Calculated properties

ZB gallium arsenide, arsenic-on-gallium antisite, spin state with total moment 1 μB for defect charge +1 and 0 μB for defect charge 0
functional: r2SCAN + one-dimensional multiphonon theory with HSE06 coupling
remark: this level is far from its measurements; other routes probably dominate; such values missed their lab check badly, and real capture can be far faster
direct multiphonon electron capture cross-section at room temperature, charge state +1: 1.1e-15 cm²
direct NMP hole capture cross section, 300 K, charge state 0: 1.3e-23 cm²

alpha-quartz silica (P3<sub>2</sub>21, No. 154), sodium interstitial defect, N↑ − N↓ equivalent to 1 μB at q = 0 and 0 μB at q = -1, higher-lying local minimum at q = -1
functional: HSE06 + one-dimensional multiphonon theory
remark: one charge is never the lowest (negative U); one vibration describes it poorly; near or past the s-wave limit, so it only shows fast capture; such values missed their lab check badly, and real capture can be far faster
direct multiphonon electron capture cross-section at room temperature, charge state 0: 3.3e-15 cm²
direct multiphonon electron capture cross-section at 150 K, charge state 0: 2.3e-16 cm²
direct multiphonon electron capture cross-section at 450 K, charge state 0: 1.1e-14 cm²
direct multiphonon electron capture coefficient at room temperature for the defect in charge state 0: 5.6e-08 cm³/s
thermal activation energy of σ<sub>n</sub> near 300 K, electron capture at q = 0: 0.08 eV

monoclinic HfO2 (P21/c), Rh on Hf's site, net spin 3 μB at charge +2 and 2 μB at charge +1
functional: HSE06 + one-dimensional multiphonon theory
remark: the same atoms are lower as another defect; the spin is unsure; the host also self-traps holes; such values missed their lab check badly, and real capture can be far faster
direct NMP hole capture cross section, 300 K, charge state +1: 1.3e-20 cm²
direct NMP hole capture cross section, 150 K, charge state +1: 3e-22 cm²
direct NMP hole capture cross section, 450 K, charge state +1: 8e-20 cm²
C<sub>p</sub> (300 K, direct multiphonon capture, defect charge q = +1 before capture): 8.7e-14 cm³/s
apparent activation energy E<sub>σ</sub> for hole capture at charge +1, from the cross-section near 300 K: 0.13 eV

c-silicon, substitutional gold complexed with substitutional antimony, spin state with total moment 2 μB for defect charge 0 and 1 μB for defect charge -1
functional: HISS + one-dimensional multiphonon theory with HSE06 coupling
remark: the spin is unsure; from an extrapolated curve; such values missed their lab check badly, and real capture can be far faster
direct multiphonon electron capture cross-section at room temperature, charge state 0: 5.5e-18 cm²